the Al vacancy on Al/Sc-terminated C15 Al2Sc(110) (non-reconstructed surface, lowest-γ termination) was studied in RPBE + transition-state theory with r²SCAN vibrations (remark: the same calculation in r2SCAN missed its lab check on pure metals' adatoms; its lowest form is Al vacancy plus Al on Sc's site plus Sc on Al's site; uses lower magnetic states in which it wasn't relaxed; this ideal face wouldn't be stable in equilibrium), where its log10[D_d (cm²/s)] across [-110] at T = 300 °C equals -18.3, its lg(δD) for surface mass transport, δD in cm³/s, T = 100 °C, across [-110], stoichiometric crystal equals -45.6, its lg(δD) for surface mass transport, δD in cm³/s, T = 300 °C, across [-110], stoichiometric crystal equals -32.4 and its lg(δD) for surface mass transport, δD in cm³/s, T = 400 °C, across [-110], stoichiometric crystal equals -28.7.
Within r²SCAN + a Boltzmann size-effect model, L12 NbZn3 (Pm-3m) ((001) top surface, current along [100], single crystal with fully diffuse surfaces) (remark: not checked against measurements; its bulk resistivity comes from a calculation that missed its lab check) is found to have a resistivity of a 5 nm wide square wire at 295 K of 44.2 μΩ-cm, a resistivity of a 10 nm wide square wire at 295 K of 27.7 μΩ-cm and a resistivity of a 20 nm wide square wire at 295 K of 19.2 μΩ-cm.
CH2/Mo(321) was studied in RPBE//rev-vdW-DF2 (remark: the same calculation in rev-vdW-DF2 missed its lab check), where its formation energy ΔE_f with respect to gaseous CH4 and H2 equals 0.76 eV.
Within transition-state theory on ωB97M-V//r²SCAN+rVV10, the reaction O-H* + HfCl4 → O-HfCl3* + HCl on model native oxide of W: a-WO3, 4.1 OH nm⁻² (A = 1.46 nm², P = 10 Pa) (remark: r2SCAN+rVV10 missed its lab check on sticking probabilities; one patch of a glass that a learned potential made) is found to have a log10(r_net / s⁻¹) per site at 150 °C, competing reactions neglected of 4.2, a log10(r_net / s⁻¹) per site at 250 °C, competing reactions neglected of 4.1, a log10(r_net / s⁻¹) per site at 350 °C, competing reactions neglected of 4.0 and a log10(r_net / s⁻¹) per site at 450 °C, competing reactions neglected of 3.9.
the step in which adsorbed CCHCH2CH(O)CHC and adsorbed O react to give adsorbed CCHCH(O)CH2CC and adsorbed OH on W(110) was studied in RPBE//rev-vdW-DF2, where its E_act vs. separately adsorbed reactants equals 1.68 eV.
Cleavage on the (0001) plane of BN (P63/mmc) (layered hexagonal structure, cut between atomic planes 3.26 Å apart, with B and N outermost on both sides) was studied in r²SCAN+rVV10, where its traction at a rigid opening displacement of 1.05 Å equals 1.76 GPa, its traction at a rigid opening displacement of 1.4 Å equals 1.28 GPa, its traction at a rigid opening displacement of 1.9 Å equals 0.78 GPa, its traction at a rigid opening displacement of 2.6 Å equals 0.41 GPa and its traction at a rigid opening displacement of 3.6 Å equals 0.21 GPa.
Within rev-vdW-DF2//r²SCAN+rVV10, the reaction Ru(cymene)(chd) → C16H21Ru* + H* (by C-H scission; Ru(cymene)(chd) = (1,3-cyclohexadiene)(p-cymene)ruthenium) at a full inhibitor layer of aniline (bound by aniline → C6H6N* + ½ H2; 1.9 per nm²), less one molecule per cell, on bare Ru(0001) surface (A = 1.57 nm² per cell) (remark: not checked against measurements; a higher saddle may lie on the way; crowded by its periodic images) is found to have an energy barrier with respect to the adsorbed state of 0.36 eV.
Within hybrid DFT (HSE06), an ordinary Si-Si bond near the interface between SiO2 and Si(001) (model 3) (1.6 Å into the Si from interface 1, total charge 0, reaction: Si-Si + H2 → Si-H + H-Si) (remark: one path at one site in one model; the reactants have a lower arrangement; not checked against measurements) is found to have a formation energy of the initial state from the neutral site and gas-phase H2 of 0.80 eV.